{"formula": "TiAlFeO5", "sg": "C2/m", "xc": "r²SCAN+U", "average volume per atom [Å³/atom]": 10.9}
{"formula": "Al3CoLaSi", "sg": "Pmma", "xc": "DFT-r2SCAN", "average volume per atom [Å³/atom]": 17.7}
{"formula": "TiZn4", "sg": "I4/m", "case": "no spin", "xc": "DFT-r2SCAN", "average volume per atom [Å³/atom]": 14.7}
{"formula": "AlPt4Ni3", "sg": "I4/mmm", "case": "spin-unpolarized", "xc": "DFT-r2SCAN", "average volume per atom [Å³/atom]": 13.2}
{"formula": "MnYSi", "sg": "P4/nmm", "xc": "r²SCAN+rVV10", "average volume per atom [Å³/atom]": 19.1}
{"formula": "Sb2O6S", "sg": "C2/c", "xc": "DFT-HSE06", "average volume per atom [Å³/atom]": 15.3}
{"formula": "Y8ZnSc18N27", "sg": "P3m1", "xc": "r²SCANh", "average volume per atom [Å³/atom]": 12.3}
{"formula": "Ni5Zr3", "sg": "Cmcm", "xc": "DFT-r2SCAN", "average volume per atom [Å³/atom]": 14.8}
{"formula": "AlCuTa", "sg": "Amm2", "xc": "DFT-r2SCAN", "average volume per atom [Å³/atom]": 14.3}
{"formula": "HfIr2Zn", "sg": "Fm-3m", "xc": "DFT-r2SCAN", "average volume per atom [Å³/atom]": 15.4}
{"formula": "RuHoSi2", "sg": "P21/m", "xc": "DFT-r2SCAN", "average volume per atom [Å³/atom]": 17.4}
{"formula": "Nb12Sr14O42N", "sg": "P1", "case": "spin-unpolarized", "xc": "DFT-r2SCAN", "average volume per atom [Å³/atom]": 13.1}